First-principles data

## Al adatom on Al/Lu-terminated C15 Al2Lu(110), bulk-truncated surface, most stable termination
DFT (r2SCAN) results
remark: this method missed its lab check on pure metals' adatoms; a lower path may exist; uses lower magnetic states in which it wasn't relaxed; a lower electronic state may exist; this ideal face wouldn't be stable in equilibrium
energy barrier to migration at right angles to [-110]: 1.98 eV

## the reaction RhCl(PF3)* → Rh(PF3)* + Cl* on Si-terminated MnP-type RhSi(011) (axes b < a < c)
optB88-vdW//rev-vdW-DF2 results
remark: this method puts whole depositions too far uphill
reaction energy with each species adsorbed separately: -0.16 eV

## sapphire (alumina), interstitial cobalt atom, net charge +3 e
DFT (r2SCAN) results
O Bader charge averaged over 6 atoms located 1.9 Å from the center of the defect: -1.49 e
Al Bader charge averaged over 2 atoms located 2.3 Å from the center of the defect: 2.50 e
Al Bader charge averaged over 6 atoms located 2.8 Å from the center of the defect: 2.51 e
O Bader charge (one atom, 3.3 Å from the defect center): -1.67 e

## hydroxylated MgO(111), with 13.1 bridging OH per nm², after replacing 6.6 OH per nm² by Cl, 0.92 nm² cell
r²SCAN+rVV10 results
remark: from a provisional projection
mean Cl-Mg ICOHP for added Cl bonded to 3 Mg: -1.28 eV
mean ICOBI per Cl–Mg bond, added Cl with 3 Mg neighbours: 0.15

## GaAs(110), with one OH on each top Ga and one H on each top As, reaction O-H* + SiMe3(NMe2) → O-SiMe3* + HNMe2 (first ligand exchange), 1.35 nm² cell
r²SCAN+rVV10 results
remark: this method missed its lab check on barriers
E_a from the adsorbed state: 0.78 eV
ΔE‡ measured from the infinitely separated reactants: 0.03 eV
ΔE‡_rev (adsorbed products): 1.47 eV
effective energy barrier including the desorption step (largest climb from any state to any later state): 0.78 eV

## oxygen vacancy in amorphous In–Ga–O (In:Ga = 1:2), average over sites
DFT (r2SCAN) results
remark: a learned potential made the glass; probably too shallow; leaves out levels buried in the valence band, so may be too shallow; some of its traps are shallow in r2SCAN, and may ionise in a larger cell
occupied Kohn–Sham defect level relative to the CBM, q = 0: -1.10 eV

## vanadium [Im-3m], interstitial oxygen atom, at 1 bar O2, assuming no compound formation
PBEsol on rescaled r²SCAN geometries results
remark: the same calculation in r2SCAN missed its lab check on heats of solution; run without spin, though r2SCAN would give the crystal moments; beyond the dilute limit, so only a formal value
log₁₀ c_eq (dissolved O atoms per host atom, T = 100 °C): 57.1
log₁₀ c_eq (dissolved O atoms per host atom, T = 400 °C): 29.7
log₁₀ c_eq (dissolved O atoms per host atom, T = 800 °C): 17.1

## gas-phase electron-impact dissociative ionization e + CHI3 → CHI2⁺ + I + 2e
ωB97M-V//ωB97X-D3(BJ) results
reaction threshold energy from thermochemistry at 0 K: 9.66 eV